formula & symmetry & case & method & result \\
\hline
FeSc2C2 & C2/m & - & DFT-r2SCAN & shear modulus 73 GPa; Young's modulus 182 GPa \\
Al2CO & R-3m & - & DFT-HSE06 & computed least direct gap 1.76 eV \\
BaY2CoO5 & P21/c & - & r²SCAN+U & computed band gap 2.8 eV \\
Sr3P14 & P2_1/c & - & derived from AMSET without the carriers' screening of phonons (r²SCAN's bands fitted to HSE06's, with spin-orbit coupling), and from the phonons' Boltzmann equation (r²SCAN) & peak figure of merit with electrons at 600 K for the lattice scaled from 300 K 0.916 \\
GaZn2Nb & P4/mmm & - & r²SCAN+rVV10 & width of the hyperbolic range of photon energy 0.00 eV; chroma C* 2; lightness L* 72.7; redness a* 0.00; yellowness b* -2; least plasma energy over polarisations 4.89 eV \\
Ti3SnO & Cmcm & - & Eliashberg theory (on r²SCAN's linear response, with PBEsol's spin-orbit correction) & coherence length without defects in r2SCAN, with any correction for spin-orbit coupling 28 nm; product of λ and the phonons' mean square energy in r2SCAN, with any correction for spin-orbit coupling 458 meV²; logarithmic mean energy of the phonons that couple in r2SCAN, with any correction for spin-orbit coupling 17.3 meV \\
pyrite-type RhTe2 & - & (110) face & DFT-r2SCAN & work function 4.8 eV \\
Ag2Zr & I4/mmm & - & DFT-r2SCAN & formation energy 0.0 eV/atom \\